[PBEsol] normal spinel CuGa2O4: magnetization M = 0.1 Bohr magnetons per atom
[PBE+D3(BJ)] SbP2 in P21/m: electronic density of states near the Fermi level (within about 0.2 eV) = 0.381 states/eV per atom